First-principles data

We ran AM05 on the As$_\text{Cu}$ defect in delafossite LaCuO$_{2}$ in R-3m, No. 166 (1 in every 8 substituted) and found that its total spin magnetic moment of the cell is 2 μ_B. When the Ag$_\text{i}^{×}$ defect in CsAg$_{3}$F$_{6}$ in P1, No. 1 (30 atoms per supercell) is calculated with r²SCAN+D3(BJ) (remark: doubtful: the moment doesn't fit the electron count, so bands are partly filled on this k-mesh), the total spin magnetic moment of the cell is 2.715 μ_B and the largest local spin magnetic moment μ$_{spin}$ is 0.514 μ_B. When the V$_\text{P}^{×}$ defect (site 2 of 3) in In$_{2}$PSb in Pm, No. 6 (24 atoms per supercell) is calculated with r2SCAN (remark: doubtful), the total spin magnetic moment of the cell is 0.333 μ_B and the largest local spin magnetic moment μ$_{spin}$ is 0.030 μ_B. When the N$_\text{O}$ defect (next to 1 As and 3 H) in NaH$_{4}$AsO$_{5}$ in P2$_{1}$/m, No. 11 (dopant: N, 5%) is calculated with LDA, the total spin magnetic moment of the cell is 1 μ_B.